Calculated properties

crystal, space group, theory, free-carrier plasma energy without interband screening [eV], minimum unscreened plasma energy over polarizations [eV], lowest plasmon frequency [eV], −Re(ε)/Im(ε) at a wavelength of 633 nm, fraction of incident sunlight absorbed by an opaque specimen [%], daylight transmittance of a 10 nm film [%]
La2Au4InGe3 (lanthanum gold indium germanide), P-4m2, r²SCAN, 4.25, 3.39, 12.65, 0.05, 43, 24